| formula | symmetry | system | functional | remark | result |
|---|---|---|---|---|---|
| ordered Si0.5Ge0.25Sn0.25(11-20) | #160 | 8.2 Å slab, dangling bonds saturated with H | GGA-PBEsol | doubtful: it includes the strain energy of another functional's geometry | surface energy relative to the bulk and H2 molecules 0.144 J/m² |
| Cs2FI | #127 | - | GGA-PBEsol | - | formation energy -2.1 eV/atom |
| Hf2S2SeTe | #6 | nanosheet, 1L | r2SCAN+D3(BJ) | - | ionization energy 5.2 eV |
| YGdGe2 | #38 | - | GGA-PBEsol | - | volume 22 Å³/atom |
| CrTiC2(11-20) | #166 | film 4.4 angstroms in thickness | r²SCAN | - | density of states within about 0.2 eV of the Fermi level 0.516 states/eV per atom |
| Al2SeS | P-3m1 | sheet, 3 layers | RPBE+D3 | doubtful | ionization energy 5.3 eV |
| LiY3S3Se2 | P-62m | - | GGA-PBEsol | - | volume 34 Å³/atom |
| Mo2WC3(11-20) | #187 | film 8.6 angstroms in thickness | MACE-MPA-0 (machine-learned potential) | - | surface energy 3.6 J/m2 |
| LaAc3 | Pm-3m | - | GGA-PBEsol | - | bulk modulus 27 GPa |
| scheelite-type zirconium(IV) silicate(001) | - | film 10.5 angstroms in thickness | r2SCAN+rVV10 | - | electron affinity 3.2 eV |
| AuInSeTe | R3m | Pb substituting for In, 1 in 7 | GGA-PBE | - | lattice constant a 4.543 Å; lattice constant c 22.02 Å; mean distance from the doped site to its 4 nearest neighbours 3.067 Å; change in volume per atom 1.218 % |
| K2HgO2 | I4/mmm | (100) surface, 5.8 Å film | GGA-PBEsol | - | mean distance to the nearest neighbour 2.164 Å; distance between the film's outermost nuclei 3.988 Å; shortest distance between two atoms 1.975 Å |
| zinc-blende aluminum monophosphide | - | - | PET-MAD-S 1.6 (machine-learned potential) | - | volume 21 Å³/atom |
| Pd3Co | #221 | neutral cobalt on the palladium site (Co_Pd), supercell size: 32 atoms | SCAN | doubtful: the cells may be in different spin or electronic states, so their differences needn't come from the stated change | density of states within about 0.4 eV of the Fermi level 1.001 states/eV per atom; spin polarisation near the Fermi level -57.24 %; net spin moment of the cell 26.62 μB; largest spin moment on one atom 2.305 μB |
| ordered Ge0.5Si0.5O2(010) | #31 | film 8.7 angstroms in thickness | PET-OMat-S (machine-learned potential) | - | surface energy 0.7 J/m2 |
| Ba2LaNbO6 | C2/m | neutral O interstitial, 30-atom cell | HSE06@PBE | - | calculated widest gap near the Fermi level 4.947 eV; calculated gap between filled and empty levels 4.947 eV |
| K2SbNbO6 | #25 | neutral vacant potassium site (Vac_K), supercell size: 40 atoms | WC | doubtful | net spin moment of the cell 0.335 μB; largest spin moment on one atom 0.038 μB |
| Al2PtRh(110) | #123 | film 11.0 angstroms in thickness | GGA-PBEsol | - | calculated band gap 0.0 eV |
| ordered Si0.5Ge2.5N4 | #6 | - | PET-OMat-S (machine-learned potential) | - | formation energy -0.3 eV/atom |
| In6Te3SeS2 | - | nanosheet | GGA-PBEsol | doubtful | ionization energy 5.6 eV |
| Sb2Se3 (diantimony triselenide) | #62 | nanosheet, thickness of 3 layers | PBE+D3(BJ) | - | cleavage energy 0.6 J/m2 |
| Mo3WTe8 | - | sheet | GGA-PBEsol | - | mean distance to the nearest neighbour 2.705 Å; height between the outermost atoms 3.610 Å; lattice constant a 6.986 Å; mean distance from Mo to its 6 nearest neighbours 2.705 Å; mean distance from W to its 6 nearest neighbours 2.709 Å |
| PtSnSe4 | #12 | nanosheet, 1L | DFT-LDA | - | electron affinity 4.7 eV |
| NiCoSi2(110) | #26 | film 8.2 angstroms in thickness | MACE-MPA-0 (machine-learned potential) | - | surface energy 1.7 J/m2 |